When dicalcium manganate in Pbam, No. 55 is calculated with HSE06 hybrid DFT, the lattice constant a is 5.663 Å, the lattice constant b is 9.337 Å, the lattice constant c is 3.093 Å, the density is 4.043 g/cm³, the mean distance to the nearest neighbour is 2.019 Å and the shortest distance between two atoms is 1.861 Å. Experimentally, Ca2MnO4 (K2NiF4 type, I4/mmm) has a density of 4.067 g/cm³ (powder, 298 K, from measured lattice constants, X-ray density). We ran r2SCAN meta-GGA on InAl2P3 in P3m1, No. 156 and found that its lattice constant a is 3.962 Å and its lattice constant c is 19.60 Å. We ran r²SCAN+rVV10 on substitutional Br on the Se site (site 2 of 2) in V2CrS4Se2 in P3m1, No. 156 (substitution level 1/8) (remark: doubtful: the cells may be in different spin or electronic states, so their differences needn't come from the stated change) and found that its lattice constant a is 3.243 Å, its lattice constant c is 19.12 Å, its mean distance from the doped site to its 3 nearest neighbours is 2.593 Å and its change in volume per atom is 4.043 %. We ran r2SCAN meta-GGA on Si substituting for Ga in In5Ga3As8 in P3m1 (1 in 6) and found that its lattice constant a is 8.409 Å, its lattice constant c is 6.867 Å, its mean distance from the doped site to its 4 nearest neighbours is 2.444 Å and its change in volume per atom is 0.196 %. When substitutional Br on the Cl site (site 4 of 4) in Li3CuCl4 in R3m, No. 160 (substitution level 1/16) is calculated with r2SCAN meta-GGA, the lattice constant a is 3.859 Å, the lattice constant c is 37.70 Å, the mean distance from the doped site to its 4 nearest neighbours is 2.461 Å and the change in volume per atom is 1.160 %. When a film, in (010) orientation, of Hf2S3 (roughly 11 angstroms thick) is calculated with GGA-PBEsol, the lattice constant a is 6.119 Å, the lattice constant b is 6.220 Å, the mean distance to the nearest neighbour is 2.468 Å and the height between the outermost atoms is 9.015 Å. We ran HSE06 hybrid DFT on a two-dimensional crystal of scandium oxyiodide and found that its lattice constant a is 3.858 Å, its lattice constant b is 7.209 Å and its height between the outermost atoms is 6.434 Å. When substitutional Ti on the La site in LaAlWO6 in P312, No. 149 (substitution level 1/6) is calculated with GGA-PBEsol, the lattice constant a is 5.078 Å, the lattice constant c is 5.022 Å, the mean distance from the doped site to its 6 nearest neighbours is 2.202 Å and the change in volume per atom is -2.336 %. We ran r2SCAN meta-GGA on NiAu2Zn3 in P4/mmm, No. 123 and found that its lattice constant a is 3.007 Å, its lattice constant c is 9.475 Å, its density is 12.57 g/cm³, its mean distance to the nearest neighbour is 2.611 Å and its mean distance from Au to its 13 nearest neighbours is 2.837 Å. We ran r2SCAN meta-GGA on substitutional Al on the Cd site in Cd2GeAs4 in Pnma, No. 62 (substitution level 1/8) and found that its lattice constant a is 7.274 Å, its lattice constant b is 7.500 Å, its lattice constant c is 12.60 Å, its mean distance from the doped site to its 4 nearest neighbours is 2.548 Å and its change in volume per atom is -1.034 %. We ran r2SCAN meta-GGA on Ti3Ta3Si4 in C2, No. 5 and found that its lattice constant a is 9.414 Å, its lattice constant b is 9.458 Å and its lattice constant c is 3.438 Å. We ran GGA-PBEsol on Te substituting for S (site 4 of 6) in a sheet of Sb3AsS6 (1 in 18) and found that its lattice constant a is 3.782 Å, its lattice constant b is 9.993 Å, its height between the outermost atoms is 5.399 Å, its mean distance from the doped site to its nearest neighbour is 2.824 Å and its change in area per atom is 1.524 %. We ran r²SCAN+D3(BJ) on Ni2PTe2 in P63/mmc and found that its lattice constant a is 3.581 Å, its lattice constant c is 17.34 Å, its density is 6.957 g/cm³, its mean distance to the nearest neighbour is 2.424 Å and its mean spacing of the layers is 8.671 Å. When TaNb7N4 in P3m1, No. 156 is calculated with r2SCAN meta-GGA, the lattice constant a is 3.122 Å and the lattice constant c is 19.40 Å. When substitutional Cd on the Zn site (site 2 of 3) in Ca2Pt3PdZn4 in P-4m2, No. 115 (substitution level 1/16) is calculated with r2SCAN meta-GGA, the lattice constant a is 4.173 Å, the lattice constant c is 10.67 Å, the mean distance from the doped site to its 4 nearest neighbours is 2.683 Å and the change in volume per atom is 0.907 %. When Ga substituting for In (site 1 of 2) in In3Te4 in R-3m (1 in 12) is calculated with r²SCAN+D3(BJ), the lattice constant a is 4.264 Å, the lattice constant c is 40.80 Å, the mean distance from the doped site to its 6 nearest neighbours is 2.958 Å and the change in volume per atom is -1.089 %.